Computed values

interstitially F-doped (113) twin boundary of C54-TiSi2, coverage of 1.4 solute atoms per nm², with c the longest axis and a the shortest
functional: RPBE
remark: not checked against measurements
lowest segregation energy relative to the same kind of site in bulk TiSi2 (negative if bound): -2.38 eV